Simulation summary

Ti<sub>6</sub>CO<sub>2</sub> (Pnnm) was studied in r2SCAN meta-GGA, where its mean interband ε2 from 800 to 2500 nm equals 32.
Within r2SCAN meta-GGA, ZrPd<sub>6</sub>Pt<sub>2</sub> (C2/m) is found to have a mean Bader basin volume (Zr) of 11.8 Å³, a mean Bader basin volume (Pd) of 15.4 Å³ and a mean Bader basin volume (Pt) of 18.0 Å³.
Within r2SCAN meta-GGA, Ca<sub>2</sub>Pt<sub>4</sub>GaSi<sub>3</sub> (P-4m2) is found to have a mean Bader charge (Ca) of 1.44 e, a mean Bader charge (Pt) of -1.53 e, a mean Bader charge (Ga) of 0.59 e and a mean Bader charge (Si) of 0.88 e.
Within r2SCAN meta-GGA, CsRu(PO<sub>4</sub>)<sub>2</sub> (P-3) is found to have a mean Bader charge (Cs) of 0.93 e, a mean Bader charge (Ru) of 2.29 e, a mean Bader charge (P) of 3.87 e and a mean Bader charge (O) of -1.37 e.